* FeCoPt (space group I4mm), (110) surface, 3.8 Å film: DFT-HSE06 (remark: doubtful: the cells may be in different spin or electronic states, so their differences needn't come from the stated change) electronic DOS in a window of about ±0.2 eV centered on the Fermi energy 0.332 states/eV per atom, spin polarization near the Fermi level -11.47 %, maximum site-projected spin moment 3.603 μ_B
* (11-20)-oriented Nb4AlC2As surface (space group No. 187), 8.0 Å thick: DFT-r2SCAN electronic DOS in a window of about ±0.2 eV centered on the Fermi energy 0.626 states/eV per atom
* Pd2Ni, (001) film, about 12 Å thick ({110} on the underlying cubic axes), with Pt for the outermost Pd: DFT-HSE06 electronic DOS in a window of about ±0.2 eV centered on the Fermi energy 0.389 states/eV per atom, spin polarization near the Fermi level -41.90 %, maximum site-projected spin moment 1.479 μ_B
* nickel copper telluride NiCuTe (space group No. 216), (110) surface plane, 6.1 Å thick: DFT-r2SCAN electronic DOS in a window of about ±0.2 eV centered on the Fermi energy 0.721 states/eV per atom
* (10-11)-oriented intermetallic Pd2CuSn4 surface (space group No. 166), 11.0 Å thick: vdW-DF3-opt1 (remark: doubtful) electronic DOS in a window of about ±0.2 eV centered on the Fermi energy 0.349 states/eV per atom
* (010)-oriented intermetallic Sr2PdAuIn4 surface (space group No. 38), 9.1 Å thick: DFT-r2SCAN (remark: doubtful) electronic DOS in a window of about ±0.2 eV centered on the Fermi energy 0.567 states/eV per atom
* palladium sulfide Pd3S (space group No. 63), (100) surface plane, 3.7 Å thick: DFT-HSE06 electronic DOS in a window of about ±0.2 eV centered on the Fermi energy 0.466 states/eV per atom
* (0001)-oriented intermetallic Ir2CoAl4 surface (space group No. 166), 13.3 Å thick: DFT-r2SCAN electronic DOS in a window of about ±0.2 eV centered on the Fermi energy 0.506 states/eV per atom
* (010)-oriented Ti2VSi2Ge surface (space group No. 65), 6.4 Å thick: DFT-r2SCAN (remark: doubtful) electronic DOS in a window of about ±0.2 eV centered on the Fermi energy 0.612 states/eV per atom, spin polarization near the Fermi level -6.44 %, maximum site-projected spin moment 1.349 μ_B
* (110)-oriented rock salt plutonium bismuthide surface, 11.1 Å thick: DFT (LDA) (remark: not the ground state) electronic DOS in a window of about ±0.2 eV centered on the Fermi energy 5.726 states/eV per atom, spin polarization near the Fermi level 94.28 %, maximum site-projected spin moment 5.299 μ_B
* palladium telluride Pd3Te2, (010) film, roughly 11 Å in thickness, outermost Te sites occupied by S: DFT-r2SCAN (remark: doubtful) electronic DOS in a window of about ±0.2 eV centered on the Fermi energy 0.487 states/eV per atom
* (110)-oriented SrRh2SiGe surface (space group No. 129), 6.3 Å thick: DFT-HSE06 electronic DOS in a window of about ±0.2 eV centered on the Fermi energy 0.489 states/eV per atom
* niobium platinum silicide NbPtSi (space group No. 62), (110) surface plane, 4.9 Å thick: DFT-r2SCAN electronic DOS in a window of about ±0.2 eV centered on the Fermi energy 0.537 states/eV per atom
* scandium hafnium zirconium nitride ScHf2Zr3N6 (space group No. 12), (010) surface plane, 4.8 Å thick: DFT-HSE06 electronic DOS in a window of about ±0.2 eV centered on the Fermi energy 0.412 states/eV per atom
* MgLaPd2Ge2 (space group P-3m1), (10-10) surface, 7.5 Å film: DFT-r2SCAN electronic DOS in a window of about ±0.2 eV centered on the Fermi energy 0.521 states/eV per atom
* intermetallic Mg2Pd4AuBi (space group No. 166): AM05 electronic DOS in a window of about ±0.2 eV centered on the Fermi energy 0.387 states/eV per atom
* (001)-oriented intermetallic Ru5AuGa6 surface (space group No. 71), 12.7 Å thick: TM electronic DOS in a window of about ±0.2 eV centered on the Fermi energy 0.694 states/eV per atom
* (11-20)-oriented intermetallic BaPdInGa surface (space group No. 160), 6.7 Å thick: DFT-HSE06 (remark: doubtful) electronic DOS in a window of about ±0.2 eV centered on the Fermi energy 0.498 states/eV per atom
* hafnium tungsten titanium oxide HfWTi2O8, (100) film, t_film ≈ 10 Å, surface ∥ parent {100}_tet, Se replacing the outermost O: DFT-r2SCAN electronic DOS in a window of about ±0.2 eV centered on the Fermi energy 0.215 states/eV per atom, spin polarization near the Fermi level 64.01 %, maximum site-projected spin moment 0.782 μ_B
* (110)-oriented intermetallic La3Cu surface (space group No. 123), 12.8 Å thick: DFT-PBEsol electronic DOS in a window of about ±0.2 eV centered on the Fermi energy 1.273 states/eV per atom
* (11-20)-oriented intermetallic FeCo5Pd2 surface (space group No. 156), 6.4 Å thick: DFT-PBEsol electronic DOS in a window of about ±0.2 eV centered on the Fermi energy 0.972 states/eV per atom, spin polarization near the Fermi level -66.67 %, maximum site-projected spin moment 3.019 μ_B
* (110)-oriented intermetallic Au4Cu surface (space group No. 139), 8.1 Å thick: DFT-PBEsol electronic DOS in a window of about ±0.2 eV centered on the Fermi energy 0.315 states/eV per atom
* intermetallic MnNi2Al3 (space group No. 123): HSE12 electronic DOS in a window of about ±0.2 eV centered on the Fermi energy 0.240 states/eV per atom, spin polarization near the Fermi level 1.94 %, maximum site-projected spin moment 3.596 μ_B
* yttrium indium telluride Y5InTe4 (space group No. 87), (100) surface plane, 9.6 Å thick: r²SCAN+SOC electronic DOS in a window of about ±0.2 eV centered on the Fermi energy 0.491 states/eV per atom
* PuPt (space group Cmcm), (001) surface, 4.2 Å film: PBEsol+SOC electronic DOS in a window of about ±0.2 eV centered on the Fermi energy 3.756 states/eV per atom, maximum site-projected spin moment 4.812 μ_B, maximum magnitude of the site-projected orbital moment 2.952 μ_B
* Co3Ni (space group Pm-3m), (111) surface, 10.0 Å film: DFT (LDA) electronic DOS in a window of about ±0.2 eV centered on the Fermi energy 1.163 states/eV per atom, maximum site-projected spin moment 1.645 μ_B
* titanium tantalum nickel silicide TiTaNi2Si2 (space group No. 38), (010) surface plane, 5.9 Å thick: DFT-r2SCAN electronic DOS in a window of about ±0.2 eV centered on the Fermi energy 0.795 states/eV per atom
* intermetallic Cu6Zn (space group No. 148): vdW-DF3-opt2 electronic DOS in a window of about ±0.2 eV centered on the Fermi energy 0.275 states/eV per atom
* Ir4CuAl5 (space group P4/mmm): SOGGA electronic DOS in a window of about ±0.2 eV centered on the Fermi energy 0.198 states/eV per atom
* titanium arsenide Ti2As (space group No. 139), (001) surface plane, 14.1 Å thick: BEEF-vdW electronic DOS in a window of about ±0.2 eV centered on the Fermi energy 1.053 states/eV per atom
* zirconium indium nitride Zr2InN (space group No. 166), (11-20) surface plane, 6.5 Å thick: r²SCAN+SOC electronic DOS in a window of about ±0.2 eV centered on the Fermi energy 0.550 states/eV per atom
* ZrGe (zirconium monogermanide) (space group No. 63), (010) surface plane, 15.1 Å thick: DFT-r2SCAN electronic DOS in a window of about ±0.2 eV centered on the Fermi energy 0.527 states/eV per atom